Computed values

According to r2SCAN meta-GGA, tetragonal Mn7ZnN2 (P4/mmm) has a volume of 12 Å³/atom.
At the r2SCAN+rVV10 level, orthorhombic Ti5Mo3 (Pmm2) shows a volume of 16 Å³/atom.
At the r2SCANh level, rhombohedral KNdO2 (R-3m) shows a volume of 18 Å³/atom.
According to r2SCAN meta-GGA, LaPd3Se4 (Pm-3n) has a volume of 22 Å³/atom.